DFT results

compound & case & method & remark & vertical ionization potential [eV] & electron affinity at the fixed neutral geometry [eV] & EA_ad [eV] & negative-ion vertical detachment energy [eV] \\
\hline
gaseous MoCl5(NiPr2) & name: pentachloro(diisopropylamido)molybdenum & PBE0-D3(BJ)//ωB97X-D3(BJ) & not checked against measurements & 8.51 & 3.51 & 4.13 & 4.26 \\